Simulation summary

ZrPd<sub>2</sub>P<sub>2</sub> (space group P-3m1)
functional: DFT-PBEsol
density of states within about 0.4 eV of the Fermi level: 0.550 states/eV per atom

ordered Ba<sub>0.5</sub>Sr<sub>0.5</sub>CaZnN<sub>2</sub> (space group Amm2)
functional: DFT (LDA)
hole mass (harmonic mean over directions): 0.611 m_e
shear modulus (Hill average): 30.71 GPa
Young's modulus (Hill average): 81.91 GPa
highest zone-centre vibration of the computed cell: 717.7 cm⁻¹
Poisson's ratio (Hill average): 0.334
longitudinal speed of sound in a polycrystal: 5.136 km/s

ZrNiGe (space group Pnma), (001) face, 3.6 Å thin film
functional: PET-OMAD-S (machine-learned potential)
surface energy: 2.15 J/m²

TaPt (space group Pmma), (001) face, 10.0 Å thin film
functional: DFT-PBEsol
work function: 4.22 eV

AgCuSn (space group F-43m)
functional: DFT-r2SCAN
formation energy: 0.09 eV per atom

CsInVCl<sub>6</sub> (space group P312), (11-20) face, 6.5 Å thin film
functional: MACE-MPA-0 (machine-learned potential)
remark: not the ground state
surface energy: 0.18 J/m²

Hf<sub>6</sub>ZrC<sub>3</sub>N<sub>4</sub> (space group C2/m), neutral vacancy on the nitrogen sublattice (next to 3 Hf and 3 Zr), supercell of 42 atoms
functional: DFT-r2SCAN
mean outward shift of the defect site's first shell of neighbours: 0.055 Å
largest shift of a host atom: 0.074 Å

Pt<sub>3</sub>Si (space group C2/m), bismuth at the silicon position, on 1 of 8 sublattice sites
functional: SCAN+rVV10
remark: doubtful: it includes the strain energy of another functional's geometry
substitution energy: 3.80 eV

Ru2B3 (space group P63/mmc)
functional: DFT-r2SCAN
remark: doubtful: the k-mesh, or the interpolation on it, may be too coarse
density of states within about 0.4 eV of the Fermi level: 0.200 states/eV per atom

Ni<sub>4</sub>S, (001) slab, thickness of about 10 Å, with substitution of the outermost Ni by Pd
functional: rMS-RPBEl
density of states within about 0.2 eV of the Fermi level: 0.794 states/eV per atom

NaMg<sub>2</sub>InSe<sub>4</sub> (space group Ama2)
functional: B3PW91
median energy of the optical transitions: 7.114 eV

CrCo<sub>5</sub>Ga<sub>4</sub> (space group P4/mmm), (110) face, 8.0 Å thin film
functional: DFT-PBEsol
work function: 4.88 eV